Computed values

Task: estimate the GGA-PBEsol result for octalithium stannate (Li8SnO6) (space group P6_3cm).
Answer: lowest optical phonon frequency at Γ (imaginary shown as negative) 94.98 cm⁻¹, mean electronic dielectric constant ε_∞ 3.250, polarization-averaged long-wavelength refractive index 1.803 and birefringence Δn (n_e − n_o) 0.014

Q: What does GGA-PBE give for Sn2GeSi (space group P3m1) (at 1.5 GPa)?
A: The lowest optical phonon frequency at Γ (imaginary shown as negative) is 38.99 cm⁻¹.